Al1 Nb1 Zn2(111) (P4/mmm, tetragonal), sites: 2 by RPA, on RPBE's structures → adsorption energy of CO in the random phase approximation -1.76 eV
Ag1 Pt1 W1(001) (P4/nmm, tetragonal), sites: 2 by RPA, on RPBE's structures → adsorption energy of CO in the random phase approximation -0.05 eV
ScMg4NbRh4 (Cmmm), (010) surface, sites: 2 by RPA, on RPBE's structures → adsorption energy of CO in the random phase approximation -0.36 eV
ScPt5Ga2 (I4/mmm), (001) surface, sites: 2 by RPA, on RPBE's structures → adsorption energy of CO in the random phase approximation -0.06 eV